First-principles data

Formula; Symmetry; Method; net spin moment [μB per atom]
Ag2ReF6; P-3m1; PBEsol+SOC; 0.32